| crystal | case | theory | remark | transition level below conduction band (+2/0, between each charge's most stable site) [eV] |
|---|---|---|---|---|
| oxygen vacancy in low-density amorphous InGaZnO4 (4.75 g/cm³) | structure 8, 168 atoms per cell | HISS | a learned potential made the glass; not checked against measurements; corrected for the glass's own relaxation | 0.49 |